AgHgCdCl5 (C2/c) by r²SCAN+rVV10 => mercury electric field gradient (Vzz) -35.1 ×10²¹ V/m², η of the EFG at Hg 0.40, Hg NQCC (absolute value) 328 MHz, frequency of the uppermost Hg NQR line 168 MHz
SrMg5Pt2 (Immm) by r2SCAN meta-GGA => platinum electric field gradient (Vzz) -6.01 ×10²¹ V/m², η of the EFG at Pt 0.35
Cr8Ir (I4/mmm) by r2SCAN meta-GGA => iridium electric field gradient (Vzz) 7.44 ×10²¹ V/m², η of the EFG at Ir 0.00, Ir NQCC (absolute value) 147 MHz, frequency of the uppermost Ir NQR line 73.4 MHz
RbLiOsCl6 (P312) by r²SCAN+rVV10 => lithium electric field gradient (Vzz) 0.017 ×10²¹ V/m²
K4Au2BiAs (Amm2) by r²SCAN+rVV10 => gold electric field gradient (Vzz) -46.6 ×10²¹ V/m², η of the EFG at Au 0.09, Au NQCC (absolute value) 617 MHz, frequency of the uppermost Au NQR line 309 MHz
Ag2Au2In (C2/c) by r2SCAN meta-GGA => gold electric field gradient (Vzz) -4.97 ×10²¹ V/m², η of the EFG at Au 0.95, Au NQCC (absolute value) 65.8 MHz, frequency of the uppermost Au NQR line 37.5 MHz
Y2Ir2Sn (C2/c) by r2SCAN meta-GGA => iridium electric field gradient (Vzz) -21.1 ×10²¹ V/m², η of the EFG at Ir 0.92, Ir NQCC (absolute value) 416 MHz, frequency of the uppermost Ir NQR line 236 MHz
Ba2Ag2Au (Amm2) by r2SCAN meta-GGA => gold electric field gradient (Vzz) 23.4 ×10²¹ V/m², η of the EFG at Au 0.56, Au NQCC (absolute value) 310 MHz, frequency of the uppermost Au NQR line 163 MHz
Mg2NiIrGe2 (Ibam) by r2SCAN meta-GGA => iridium electric field gradient (Vzz) -5.37 ×10²¹ V/m², η of the EFG at Ir 0.73, Ir NQCC (absolute value) 106 MHz, frequency of the uppermost Ir NQR line 57.5 MHz
KAuBr4 (P21/c) by r²SCAN+rVV10 => potassium electric field gradient (Vzz) -0.66 ×10²¹ V/m², η of the EFG at K 0.49, K NQCC (absolute value) 0.964 MHz, frequency of the uppermost K NQR line 0.501 MHz
RhAuSn4 (P4/mmm) by r2SCAN meta-GGA => rhodium electric field gradient (Vzz) -0.17 ×10²¹ V/m², gold electric field gradient (Vzz) -1.22 ×10²¹ V/m², η of the EFG at Au 0.00, Au NQCC (absolute value) 16.1 MHz, frequency of the uppermost Au NQR line 8.05 MHz
NiAu3As8 (R-3) by r2SCAN meta-GGA => gold electric field gradient (Vzz) -2.16 ×10²¹ V/m², η of the EFG at Au 0.35
Pt2TiGa (Pmmn) by r2SCAN meta-GGA => platinum electric field gradient (Vzz) -3.90 ×10²¹ V/m², η of the EFG at Pt 0.59
Sr8Mg2Ga (C2/m) by r2SCAN meta-GGA => magnesium electric field gradient (Vzz) 0.43 ×10²¹ V/m², η of the EFG at Mg 0.47, Mg NQCC (absolute value) 2.07 MHz, frequency of the uppermost Mg NQR line 0.596 MHz, gallium electric field gradient (Vzz) 2.33 ×10²¹ V/m², η of the EFG at Ga 0.19
Ba2AgGa (R3m) by r²SCAN+rVV10 => gallium electric field gradient (Vzz) 5.21 ×10²¹ V/m², η of the EFG at Ga 0.00, Ga NQCC (absolute value) 21.6 MHz, frequency of the uppermost Ga NQR line 10.8 MHz
Y2IrAs (Amm2) by r2SCAN meta-GGA => iridium electric field gradient (Vzz) 24.3 ×10²¹ V/m², η of the EFG at Ir 0.21, Ir NQCC (absolute value) 480 MHz, frequency of the uppermost Ir NQR line 242 MHz